r2SCAN with HSE06 band edges run on petedunnite (CaZnSi2O6) (C2/c), O vacancy, site 8f at 0.14 0.25 0.68, in the growth that favours it most (remark: further charges may be stable) finished: defect formation energy E^f for a mid-gap Fermi level = 1.53 eV
DFT (r2SCAN) run on (112)-oriented Pt2La3Si2N3 surface (No. 139), terminated by Si over LaN finished: mean of the two principal surface stresses (tension positive) = 2.1 N/m
r2SCAN+rVV10 with HSE06 band edges run on ordered Mg0.5Cd0.5Se (No. 160), N dopant on a Se site, Wyck. 3a, frac. coords. 0 0 0.37, most defect-favoring growth limit (remark: further charges may be stable) finished: formation energy in the +3 charge state with the Fermi level at the valence band maximum = 3.31 eV, formation energy in the +2 charge state with the Fermi level at the valence band maximum = 3.31 eV, formation energy in the +1 charge state with the Fermi level at the valence band maximum = 3.29 eV, formation energy in the 0 charge state with the Fermi level at the valence band maximum = 3.12 eV, formation energy in the -1 charge state with the Fermi level at the valence band maximum = 3.51 eV
DFT (r2SCAN) run on CuAu-I ordered In0.5Ga0.5As (No. 115), complex of a Sn dopant on an In site and a vacancy on the In sublattice, compositionally ordered alloy (remark: Sn_In–v_In can rearrange into a lower defect) finished: charge-state transition level (1-/2-) referenced to the VBM = 0.32 eV
DFT (r2SCAN) run on (110)-oriented Cr2BiCaO8 surface (No. 119), terminated by 2 O over BiCr finished: workfunction = 5.47 eV
r2SCAN+rVV10 run on (210)-oriented rock-salt CaSe surface, terminated by half a layer of CaSe over CaSe finished: energy of occupied surface states above the valence band maximum = 0.12 eV, mean of the two principal surface stresses (tension positive) = 0.6 N/m
r2SCAN+U run on (11-20)-oriented CoZn4O5 surface (No. 156), terminated by CoZn4O5 over CoZn4O5, pattern: 1 of 2 that end so finished: local moment on the cobalt atoms nearest the surface = 2.38 Bohr magnetons
DFT (r2SCAN) run on (001)-oriented GaPd4La2Si3 surface (No. 115), terminated by half a layer of La over Si finished: workfunction = 2.01 eV
DFT (r2SCAN) run on MoIr0.5Rh0.5 (No. 51), random mixed crystal finished: mean separation between nearest-neighbor molybdenum and iridium atoms = 2.74 Å, mean separation between nearest-neighbor molybdenum and rhodium atoms = 2.74 Å, average Ir–Ir nearest-neighbor distance = 2.77 Å, mean separation between nearest-neighbor iridium and rhodium atoms = 2.76 Å, average Rh–Rh nearest-neighbor distance = 2.75 Å
r2SCAN with HSE06 band edges run on SnAl4O7 (No. 31), Sn interstitial (remark: further charges may be stable) finished: zero-phonon line for electron capture in charge state +2 = 2.74 eV, relaxation energy for electron capture in charge state +2 = 2.09 eV, average vibrational quantum for electron capture by a centre of charge +2 = 19 meV, lower-bound Huang-Rhys factor for capture of an electron by the defect with charge +2 = 108.0, classical barrier for nonradiative electron capture in the +2 charge state = 0.05 eV
hybrid DFT (HSE06) run on (100)-oriented CaBiO5P surface (No. 2), terminated by BiO2 over O, from the bulk band edges finished: IP = 6.47 eV
r2SCAN+rVV10 run on C12H8Ca2O6 (P21/c), (011) surface, ending in O (out of HO) over H, H (out of HO) and O, from the bulk band edges finished: IP = 5.73 eV
DD-RSH-CAM run on In2Ba4Te2Se5 (No. 127), Sn dopant on an In site finished: charge-state transition level (1+/0) referenced to the VBM = 1.80 eV, charge-state transition level (1+/0) under the CBM = 1.28 eV, charge-state transition level (0/1-) referenced to the VBM = 1.96 eV, charge-state transition level (0/1-) under the CBM = 1.12 eV
DFT (r2SCAN) run on Sr3CaFe4O12 (Amm2), (100) surface, ending in Sr2O2 over Fe2O3 and, on the other side, ending in Fe2O3 over O finished: mean surface energy γ = 1.17 J/m^2, mean tensile surface stress averaged over in-plane directions = 2.6 N/m
r2SCAN with HSE06 band edges run on AgC3O5N5 (No. 14), vacancy on the O sublattice, 4e site (0.1, 0.66, 0.47) (remark: Its formation energy is below zero at every Fermi level, so either the crystal takes up this defect in bulk, or a competing phase that would limit it isn't listed) finished: charge-state transition level (1+/0) referenced to the VBM = 0.73 eV, charge-state transition level (1+/0) under the CBM = 1.96 eV
DFT (r2SCAN) run on (10-17)-oriented Ta2Li16ON8 surface (No. 148), terminated by N (out of LiTaN2) over Li, half a layer of Li, half a layer of Li, N, LiTaN (out of LiTaN2) and 2 Li finished: change in distance of the outermost N atoms from the slab midplane on relaxation = -0.23 Å
r2SCAN+U run on (001)-oriented MoMnSr2O6 surface (No. 87), terminated by MnMoO4 over O, from the bulk band edges finished: IP = 4.87 eV
DFT (r2SCAN) run on (101)-oriented CaSeO4 surface (No. 88), terminated by Ca over O, from the bulk band edges finished: electron affinity (EA) = 2.36 eV
DFT (r2SCAN) run on Be2PN3 (No. 36) finished: formation energy relative to the convex hull = 0.0 meV per atom, cohesive energy = 5.39 eV atom⁻¹, theoretical density = 3.23 g/cm^3
DFT (r2SCAN) run on LaTiNbIr2 (I-4m2), (101) surface, ending in Ti over Ir and, on the other side, ending in La over Nb finished: mean surface energy γ = 1.91 J/m^2, mean tensile surface stress averaged over in-plane directions = 2.2 N/m
DFT (r2SCAN) run on (110)-oriented SnB2S4 surface (No. 14), terminated by SnB over SnS, from the bulk band edges finished: electron affinity (EA) = 3.40 eV
hybrid DFT (HSE06) run on c-BN, complex of a Mg dopant on a B site and a vacancy on the N sublattice (remark: v_N can rearrange into a lower defect) finished: binding energy Eb (positive means attraction) for Mg_B^0 + V_N^2+ ⇌ (Mg_B–V_N)^2+ = 3.74 eV, binding energy Eb (positive means attraction) for Mg_B^1- + V_N^2+ ⇌ (Mg_B–V_N)^1+ = 3.72 eV, binding energy Eb (positive means attraction) for Mg_B^1- + V_N^1+ ⇌ (Mg_B–V_N)^0 = 3.30 eV, binding energy Eb (positive means attraction) for Mg_B^1- + V_N^0 ⇌ (Mg_B–V_N)^1- = 3.36 eV, binding energy Eb (positive means attraction) for Mg_B^1- + V_N^1- ⇌ (Mg_B–V_N)^2- = 2.37 eV
hybrid DFT (HSE06) run on ordered Ga0.5Al0.5Sb (No. 122), Al interstitial finished: charge-state transition level (1+/0) referenced to the VBM = 1.40 eV, charge-state transition level (1+/0) under the CBM = 0.01 eV
r2SCAN with HSE06 band edges run on Dy3AgGeS7 (P63), Sr on Ag's site (remark: 4f levels left out) finished: charge-state transition level (1+/1-) referenced to the VBM = 2.39 eV, charge-state transition level (1+/1-) under the CBM = 0.54 eV
r2SCAN with HSE06 band edges run on TlTaS3 (Pnma), N on S's site, site 4c at 0.48 0.25 0.1, in the growth that favours it most (remark: further charges may be stable) finished: defect formation energy E^f for a mid-gap Fermi level = 1.71 eV
DFT (r2SCAN) run on (01-12)-oriented Mo3N2 surface (No. 166), terminated by N over Mo finished: change in distance of the outermost N atoms from the slab midplane on relaxation = -0.20 Å
DFT (r2SCAN) run on (001)-oriented Ag3SrBa surface (No. 63), terminated by Ag3SrBa over Ag3SrBa finished: change in distance of the outermost Ba atoms from the slab midplane on relaxation = -0.15 Å, change in distance of the outermost Sr atoms from the slab midplane on relaxation = -0.10 Å
DFT (r2SCAN) run on AgCuAl2Se4 (I-42m), (103) surface, ending in half a plane of Ag over Se finished: mean of the two principal surface stresses (tension positive) = 0.7 N/m
DFT (r2SCAN) run on (001)-oriented ZrSb surface (No. 63), terminated by Sb over Zr finished: change in distance of the outermost Sb atoms from the slab midplane on relaxation = 0.04 Å
r2SCAN with HSE06 band edges run on SrZr4As6O24 (No. 148), N dopant on an O site, Wyckoff site 18f, x = 0.01, y = 0.18, z = 0.09, optimal growth conditions for forming this defect finished: formation energy in the +1 charge state with the Fermi level at the valence band maximum = 2.56 eV, formation energy in the 0 charge state with the Fermi level at the valence band maximum = 4.13 eV, formation energy in the -1 charge state with the Fermi level at the valence band maximum = 6.93 eV
r2SCAN+U on a learned potential's paths run on VLiSi2O6 pyroxene, Li vacancy diffusion, ion charge: 1, path: the easiest finished: migration energy barrier = 1.76 eV
r2SCAN+rVV10 run on InSbS (Cm), (010) surface, ending in InSbS over InSbS finished: onset of empty surface states below the bulk CB edge = 0.23 eV, mean of the two principal surface stresses (tension positive) = 0.5 N/m